Crystal	Space group	System	Functional	Remark	Electron affinity [eV]
CaYCuTe3	P21/m	(010) face, 8.4 Å slab	HSE12s	-	3.29
Ag2GeS2Se	Cmc21	(100) face, 5.9 Å slab	DFT-HSE06	-	3.82
Hg3STe2	Cmc21	(010) face, 7.7 Å slab	r2SCAN+D3(BJ)	-	4.30
In2GaNSb2	P3m1	(11-20) face, 6.2 Å slab	DFT-PBEsol	-	4.50
FrGaSSe	P-1	(100) face, 16.6 Å slab	HLE16	-	3.11
ScIn3GaN5	Imm2	(100) surface, 3.4 Å film	r2SCAN+D3(BJ)-ATM	doubtful: the cells may differ in a second way, such as a distortion that only some of them made, so their differences needn't come from the stated change	3.68
ScCuOS	R-3m	(11-20) surface, 5.4 Å film	HISS	-	2.83
Rb2NiBr4Cl2	I4/mmm	(101) face, 5.8 Å slab	SG4	-	5.39
In2TeS	-	neutral Te vacancy in a sheet, 36-atom cell	DFT-PBEsol	doubtful	4.90
In3Ga2PSb4	R3m	(11-20) surface, 4.4 Å film	DFT-r2SCAN	-	3.73
RbCoBiCl6	P312	(11-20) surface, 10.0 Å film	r2SCAN+rVV10	-	4.88
MgLa2O4	Cmce	(110) face, 5.0 Å slab	LAK	-	1.41
In5Cl3I2	C2/m	(010) surface, 7.2 Å film	DFT (LDA)	doubtful: the cell's symmetry or starting geometry may have kept it from a lower structure	3.96
AgTlS	Pnma	(010) face, 4.3 Å slab	MS0	-	2.48
C3A	I4/mmm	(101) face, 7.2 Å slab	r2SCAN+D4	-	1.78
Cs2NiBr5	I4mm	(100) face, 18.8 Å slab	vdW-DF-C09	-	5.28